Crystal	Symmetry	System	Functional	Remark	Result
CMgN2	No. 166	electrons	HSE06 + spin-orbit coupling	-	Seebeck coefficient S at T = 900 K and doping concentration 1e+18 cm⁻³ -728 μV/K; Seebeck coefficient S at T = 900 K and doping concentration 1e+19 cm⁻³ -530 μV/K; Seebeck coefficient S at T = 900 K and doping concentration 1e+20 cm⁻³ -333 μV/K; Seebeck coefficient S at T = 900 K and doping concentration 1e+21 cm⁻³ -152 μV/K
ScSbO4	Cmmm	holes	HSE06 + spin-orbit coupling	-	Seebeck coefficient S at T = 300 K and doping concentration 1e+18 cm⁻³ 561 μV/K; Seebeck coefficient S at T = 300 K and doping concentration 1e+19 cm⁻³ 364 μV/K; Seebeck coefficient S at T = 300 K and doping concentration 1e+20 cm⁻³ 177 μV/K; Seebeck coefficient S at T = 300 K and doping concentration 1e+21 cm⁻³ 53 μV/K
LaRuRhGa2	I-4m2	-	r2SCAN	-	Drude plasma energy 2.5 eV; rms Fermi velocity √⟨v_F²⟩ 0.34 ×10⁶ m/s; logarithmic average phonon frequency ω_log 12 meV; Allen–Dynes root-mean-square phonon frequency ω2 15 meV; electron-phonon coupling constant λ times mean square phonon energy 77 meV²; λ-weighted median phonon energy 11 meV
BaO4SiZn	No. 173	holes	r2SCAN + spin-orbit coupling	The holes are so heavy that they may hop rather than move in bands, which the calculation assumes	Seebeck coefficient S at T = 900 K and doping concentration 1e+18 cm⁻³ 875 μV/K; Seebeck coefficient S at T = 900 K and doping concentration 1e+19 cm⁻³ 676 μV/K; Seebeck coefficient S at T = 900 K and doping concentration 1e+20 cm⁻³ 478 μV/K; Seebeck coefficient S at T = 900 K and doping concentration 1e+21 cm⁻³ 281 μV/K
barium calcium manganese selenide BaCa2MnSe4	No. 63	-	r2SCAN+rVV10	has imaginary modes; without LO-TO splitting	highest optical phonon frequency at Γ 264 cm^-1
AsCaSeY	No. 160	-	r2SCAN+rVV10 and r2SCAN	-	wavenumber of the most intense infrared band 187 cm^-1; infrared intensity IIR of the strongest IR-active phonon 941 km/mol; total IR intensity 1631 km/mol; wavenumber of the highest-lying longitudinal polar phonon 265 cm^-1
zinc chromium oxide Zn2Cr3O8	No. 186	at 600 K	r2SCAN+U	-	a-axis κph within one 100 nm crystallite 3.8 W/mK; lattice thermal conductivity along the b axis within a single 100 nm grain 3.8 W/mK; phonon thermal conductivity in the c direction inside one 100 nm grain 2.0 W/mK
AlGeO3	No. 162	electrons	r2SCAN + spin-orbit coupling	-	Seebeck coefficient S at T = 600 K and doping concentration 1e+18 cm⁻³ -479 μV/K; Seebeck coefficient S at T = 600 K and doping concentration 1e+19 cm⁻³ -284 μV/K; Seebeck coefficient S at T = 600 K and doping concentration 1e+20 cm⁻³ -115 μV/K
BaCaS4Si	No. 11	electrons	HSE06 + spin-orbit coupling	-	Seebeck coefficient S at T = 900 K and doping concentration 1e+18 cm⁻³ -612 μV/K; Seebeck coefficient S at T = 900 K and doping concentration 1e+19 cm⁻³ -415 μV/K; Seebeck coefficient S at T = 900 K and doping concentration 1e+20 cm⁻³ -224 μV/K; Seebeck coefficient S at T = 900 K and doping concentration 1e+21 cm⁻³ -76 μV/K
yttrium aluminum oxide Y3AlO6	No. 148	-	r2SCAN	-	cell volume per atom 13.1 Å3/atom
lanthanum tungsten oxide La6WO12	No. 148	-	r2SCAN	-	pressure coefficient dω/dp of the highest optical phonon 4.8 cm-1/GPa; Grüneisen parameter γi of the highest-wavenumber mode 0.84; minimum of −∂ln ωi/∂ln V over modes with ωi ≥ 50 cm-1 0.62; K0 132 GPa
potassium cobalt fluoride K2CoF4	No. 12	K 2p3/2 core level	r2SCAN+U	-	BE relative to the VBM 293.93 eV